Calculated properties

We ran r2SCAN+rVV10 on a Ti adatom on Ir(100) and found that its nearest-neighbor Ir distance at the lowest-energy site is 2.48 angstrom, its perpendicular height over the clean surface's highest atom, in the most favorable site is 1.63 angstrom, its Bader charge q in the most favorable site is 1.41 e and its size of the adatom's Hirshfeld spin moment at its lowest-energy binding site is 0.00 μB.